Calculations on CdHg5Te6 (space group P3m1) (uniaxial [0001] strain of +1.6%, laterally clamped) with HSE12 yield a calculated bandgap of 0.26 eV.